{"compound": "Sn12Ca3Sr", "space_group": "P4/mmm, no. 123", "method": "DFT (r2SCAN)", "rigidity modulus [GPa]": 26.3, "Young modulus [GPa]": 66.8, "Poisson ratio (ν)": 0.27, "mass density [g/cc]": 6.26, "bulk modulus [GPa]": 48.5, "universal elastic anisotropy (AU)": 0.07}
{"compound": "Cs2LiSrBr5", "space_group": "Cmc21", "method": "r2SCAN+rVV10", "mean atoms-in-molecules (AIM) charge on Cs [e]": 0.84, "mean atoms-in-molecules (AIM) charge on Li [e]": 0.90, "mean atoms-in-molecules (AIM) charge on Sr [e]": 1.59, "mean atoms-in-molecules (AIM) charge on Br [e]": -0.83}
{"compound": "Sn2Cd2K3Cs", "space_group": "Pm, no. 6", "method": "DFT (r2SCAN)", "formation energy relative to the convex hull [meV per atom]": 12, "E_coh [eV atom⁻¹]": 1.77, "mass density [g/cc]": 3.67, "formation energy with SOC [eV atom⁻¹]": -0.284}
{"compound": "TlCdI3", "space_group": "Pnma", "method": "r2SCAN+rVV10", "compression modulus [GPa]": 23}
{"compound": "Ba5P4", "space_group": "Cmce, no. 64", "method": "hybrid DFT (HSE06)", "calculated E_gap [eV]": 1.53}
{"compound": "ferrous pyrophosphate", "space_group": "P21/c, no. 14", "method": "r2SCAN+U", "compression modulus [GPa]": 104}
{"compound": "AlZnMgCa", "space_group": "F-43m, no. 216", "method": "DFT (r2SCAN)", "400–700 nm absorption cross section per volume of a sphere in water in the small-particle limit [μm²/μm³]": 16, "700–1350 nm absorption cross section per volume of a sphere in water in the small-particle limit [μm²/μm³]": 3.7}
{"compound": "tantalum trisulfide", "space_group": "C2/m, no. 12", "method": "r2SCAN+rVV10", "Im ε_inter at ħω = 3 eV": 7.2, "Im ε_inter at ħω = 5 eV": 11}
{"compound": "Pb2EuCa", "space_group": "P4/mmm, no. 123", "method": "DFT (r2SCAN)", "400–700 nm absorption cross section per volume of a sphere in water in the small-particle limit [μm²/μm³]": 25, "700–1350 nm absorption cross section per volume of a sphere in water in the small-particle limit [μm²/μm³]": 4.8}
{"compound": "VTiNiS4", "space_group": "Imma, no. 74", "method": "DFT (r2SCAN)", "bulk resistivity times mean free path along the axis where the product is largest [×10⁻¹⁶ Ω m²]": 192, "spin polarisation of the current [%]": 96}
{"compound": "Zn3ZrSc2", "space_group": "P-3m1, no. 164", "method": "DFT (r2SCAN)", "D(EF) [per eV per atom]": 0.65}
{"compound": "Rb2CdNpO6", "space_group": "Fm-3m", "method": "DFT (r2SCAN)", "real part ε1 of the complex permittivity for 633 nm light": 4.9, "ε2 at 633 nm": 0.39}
{"compound": "Y8GeTe3S3", "space_group": "R-3m, no. 166", "method": "r2SCAN+rVV10", "remark": "metallic, and in good metals electrons carry most of the heat", "K/G": 1.66, "longitudinal sound velocity vL [km/s]": 4.90, "shear wave velocity [km/s]": 2.84, "mean sound speed [km/s]": 3.15, "Debye temperature [K]": 316, "minimum lattice thermal conductivity κ_min [W m-1 K-1]": 0.67}
{"compound": "Zn8TeSe7", "space_group": "F-43m, no. 216", "method": "hybrid DFT (HSE06)", "calculated E_gap [eV]": 2.13}
{"compound": "Ga3PtSc3", "space_group": "C2/m, no. 12", "method": "DFT (r2SCAN)", "ΔEf [eV atom⁻¹]": -0.87}
{"compound": "Zn3AuMg4", "space_group": "R-3m, no. 166", "method": "DFT (r2SCAN)", "real part ε1 of the complex permittivity for 633 nm light": -32, "ε2 at 633 nm": 11}
{"compound": "GaZnCa2", "space_group": "Amm2, no. 38", "method": "DFT (r2SCAN)", "bulk resistivity times mean free path along the axis where the product is largest [×10⁻¹⁶ Ω m²]": 35.8}
{"compound": "AuMo4Ta5", "space_group": "P4/mmm, no. 123", "method": "DFT (r2SCAN)", "closest Ta–Mo contact distance [Å]": 2.72, "closest Ta–Au contact distance [Å]": 2.88}
{"compound": "Pa2PoO7", "space_group": "R-3m, no. 166", "method": "DFT (r2SCAN)", "formation energy relative to the convex hull [meV per atom]": 25, "E_coh [eV atom⁻¹]": 6.48, "mass density [g/cc]": 9.61, "formation energy with SOC [eV atom⁻¹]": -2.940}
{"compound": "Ta6NbCo6", "space_group": "R-3m", "method": "DFT (r2SCAN)", "calculated electronic band gap Eg with SOC included [eV]": 0.00}
{"compound": "RuNbTa6", "space_group": "I4/mmm, no. 139", "method": "DFT (r2SCAN)", "ΔEf [eV atom⁻¹]": -0.17}
{"compound": "BiSrF7", "space_group": "P21/m, no. 11", "method": "DFT (r2SCAN)", "K/G": 1.95, "longitudinal sound velocity vL [km/s]": 3.90, "shear wave velocity [km/s]": 2.15, "mean sound speed [km/s]": 2.40, "Debye temperature [K]": 298, "minimum lattice thermal conductivity κ_min [W m-1 K-1]": 0.80}
{"compound": "RaMnPoO6", "space_group": "P312", "method": "hybrid DFT (HSE06)", "calculated E_gap [eV]": 2.92}
{"compound": "SnMnCu2Te2Se2", "space_group": "C2, no. 5", "method": "r2SCAN+rVV10", "EFG tensor eigenvalue Vzz for Cu [×10²¹ V/m²]": -1.07, "Cu-site field-gradient asymmetry parameter": 0.24, "magnitude of the Cu quadrupole coupling constant [MHz]": 5.68, "highest Cu NQR frequency [MHz]": 2.87, "EFG tensor eigenvalue Vzz for Mn [×10²¹ V/m²]": -1.54, "Mn-site field-gradient asymmetry parameter": 0.83}
{"compound": "ZnRh3Sr2Sb4", "space_group": "P-4m2, no. 115", "method": "DFT (r2SCAN)", "Fermi-level DOS projected onto Sr 4d orbitals (per eV per Sr atom)": 0.30, "Fermi-level DOS projected onto Rh 4d orbitals (per eV per Rh atom)": 0.61, "Fermi-level DOS projected onto Zn 3d orbitals (per eV per Zn atom)": 0.010, "Fermi-level DOS projected onto Sb 5s orbitals (per eV per Sb atom)": 0.057, "Fermi-level DOS projected onto Sb 5p orbitals (per eV per Sb atom)": 0.35}
{"compound": "LaAsO3", "space_group": "P21/m, no. 11", "method": "DFT (r2SCAN)", "r2SCAN band gap without spin-orbit coupling [eV]": 3.18}
{"compound": "ZrCu4S4", "space_group": "I-42m, no. 121", "method": "DFT (r2SCAN)", "rigidity modulus [GPa]": 35.5, "Young modulus [GPa]": 92.8, "Poisson ratio (ν)": 0.31, "mass density [g/cc]": 4.76, "bulk modulus [GPa]": 80.3, "universal elastic anisotropy (AU)": 0.21}
{"compound": "Pt9Hf2Sc", "space_group": "P4/mmm, no. 123", "method": "DFT (r2SCAN)", "Im ε_inter at ħω = 0.5 eV": 15, "Im ε_inter at ħω = 0.75 eV": 16, "Im ε_inter at ħω = 1 eV": 13, "Im ε_inter at ħω = 1.25 eV": 14, "Im ε_inter at ħω = 1.5 eV": 19, "Im ε_inter at ħω = 2 eV": 38}
{"compound": "Al2NiHo", "space_group": "Cmcm, no. 63", "method": "DFT (r2SCAN)", "400–700 nm absorption cross section per volume of a sphere in water in the small-particle limit [μm²/μm³]": 17, "700–1350 nm absorption cross section per volume of a sphere in water in the small-particle limit [μm²/μm³]": 4.7}
{"compound": "VAgRbTe3", "space_group": "P21/m, no. 11", "method": "r2SCAN+rVV10", "closest V–Te contact distance [Å]": 2.68, "closest Ag–Te contact distance [Å]": 2.72, "closest Rb–Te contact distance [Å]": 3.61}
{"compound": "IrUGe2", "space_group": "Immm, no. 71", "method": "DFT (r2SCAN)", "C11 [GPa]": 218, "C12 [GPa]": 67.0, "C13 [GPa]": 117, "C22 [GPa]": 242, "C23 [GPa]": 85.8, "C33 [GPa]": 208}
{"compound": "C8H9F8N4NiP", "space_group": "C2/c, no. 15", "method": "r2SCAN+rVV10", "EFG tensor eigenvalue Vzz for Ni [×10²¹ V/m²]": 7.66, "Ni-site field-gradient asymmetry parameter": 0.05, "magnitude of the Ni quadrupole coupling constant [MHz]": 30.0, "highest Ni NQR frequency [MHz]": 15.0, "EFG tensor eigenvalue Vzz for P [×10²¹ V/m²]": -0.78, "P-site field-gradient asymmetry parameter": 0.82}